DFT results

When PtHfSi (space group No. 216) is calculated with AM05+SOC, the theoretical band gap is 1.20 eV.